First-principles data

## CdAlAsSe (space group R3m), carriers: holes
a thermal average over PBEsol's bands (fitted to HSE06's, with spin-orbit coupling) results
holes' conductivity mass on HSE06's bands: 0.504 mₑ